- InSn (No. 123), 3/3 SL: r2SCAN V/N 27.1 Å³/atom